rhombohedral OSbYZn in R-3m, no. 166 was studied in PBEsol, where its density of states within about 0.2 eV of the Fermi level equals 0.145 states/eV per atom.
Within PET-OMat-S (machine-learned potential), In3Al2Sb3As2 in R3m is found to have a formation energy of -0.2 eV per atom.
tetragonal Al2N3Sc in I-4m2, no. 119 was studied in r2SCAN, where its lowest optical phonon at the zone centre (negative if imaginary) equals 217.1 cm⁻¹, its mean lattice thermal conductivity at 300 K equals 98.08 W/(m K), its lattice thermal conductivity across the c axis at 300 K equals 121.7 W/(m K) and its mean lattice thermal conductivity at 300 K with a single isotope of each element equals 98.16 W/(m K).
Within AM05, orthorhombic ordered ScSb0.2As0.8 in Immm, no. 71 is found to have a density of states within about 0.2 eV of the Fermi level of 0.166 states/eV per atom.
Within HSE06+BSE, cubic Cl6Rb2S in Fm-3m, no. 225 (+1% uniaxial strain along [111], other dimensions held) is found to have a binding energy of the lowest direct exciton of 1.066 eV and an energy of the lowest bright exciton of 2.398 eV.
Within r2SCAN, orthorhombic AlZr5 in Cmmm, no. 65 is found to have a density of states within about 0.4 eV of the Fermi level of 1.031 states/eV per atom and a highest zone-centre vibration of the computed cell of 249.6 cm⁻¹.
Within PET-OMat-S (machine-learned potential), trigonal FeV2 in P-3m1, no. 164 is found to have a shear modulus (Hill average) of 85.60 GPa, a Young's modulus (Hill average) of 224.4 GPa, an elastic constant C11 of 302.7 GPa, an elastic constant C12 of 134.0 GPa, an elastic constant C13 of 153.5 GPa and an elastic constant C33 of 289.7 GPa.
Within MVS, rhombohedral CsScSeTe in R3m, no. 160 is found to have a calculated smallest direct gap of 1.955 eV.
Within PBEsol, Ba6MgZnO8 in R32 is found to have a shear modulus (Hill average) of 33.25 GPa, a Young's modulus (Hill average) of 87.29 GPa, a highest zone-centre vibration of the computed cell of 635.3 cm⁻¹, an energy of mixing from Ba3ZnO4 and Ba3MgO4 in the R-3c structure of 0.087 meV/atom, a Poisson's ratio (Hill average) of 0.313 and a longitudinal speed of sound in a polycrystal of 4.531 km/s.
Within LDA+SOC, cubic Ga4Mn in Im-3m, no. 229 is found to have a net magnetic moment of 0.0 μB per atom.
hexagonal Ga2Mg in P6/mmm, no. 191 was studied in PBEsol, where its elastic constant C13 equals 45.44 GPa, its elastic constant C33 equals 62.61 GPa, its elastic constant C44 equals 14.26 GPa, its Poisson's ratio (Hill average) equals 0.403, its longitudinal speed of sound in a polycrystal equals 3.768 km/s and its transverse speed of sound in a polycrystal equals 1.522 km/s.
MnCo3Se4 in P-43m was studied in PBEsol, where its bulk modulus equals 60 GPa.
Within r2SCAN, monoclinic Mg2O3Zn in Cc, no. 9 is found to have a lowest optical phonon at the zone centre (negative if imaginary) of 119.0 cm⁻¹, a mean electronic relative permittivity of 3.213 and a long-wavelength refractive index (mean over directions) of 1.793.
hexagonal Ge2Hf6Ni in P-62m, no. 189 was studied in r2SCAN, where its volume equals 19 Å³ per atom.
Within PBEsol, trigonal Ca2PbS3 in P-3m1, no. 164 is found to have a mean electronic relative permittivity of 6.807, a mean lattice thermal conductivity at 300 K of 2.923 W/(m K), a lattice thermal conductivity across the c axis at 300 K of 3.234 W/(m K), a lattice thermal conductivity along the c axis at 300 K of 2.302 W/(m K), a mean lattice thermal conductivity at 300 K with a single isotope of each element of 2.943 W/(m K) and a long-wavelength refractive index (mean over directions) of 2.609.
Within DD-r2SCANH+SOC, tetragonal Ag2Br3Cl2Cs3 in I4/mmm, no. 139 is found to have a calculated band gap of 5.4 eV.